single Bi atom adsorbed on clean TaC(100) by r2SCAN+rVV10 => distance to the nearest C atom (at the easiest hop's saddle) 2.77 Å, height above the clean surface's outermost atom (at the easiest hop's saddle) 2.27 Å, Bader charge (at the easiest hop's saddle) -0.08 e, magnitude of its Hirshfeld spin moment (at the easiest hop's saddle) 0.31 μB